Simulation summary

Crystal & Symmetry & System & Method & Mean atomic volume [Å³/atom] \\
\hline
FeCoPt6 & P4mm & - & SevenNet-l3i5 (machine-learned potential) & 14.6 \\
PbTiO2S & P4/mmm & - & PBE & 15.7 \\
Pd$_3$PtSiGe$_3$ & Pm & -2% biaxial strain in the (001) plane & PET-MAD-S 1.6 (machine-learned potential) & 15.6 \\
Ga$_2$In$_2$Se$_3$Te & P3m1 & +1% biaxial strain in the (0001) plane & PBE+D3(BJ) & 28.6 \\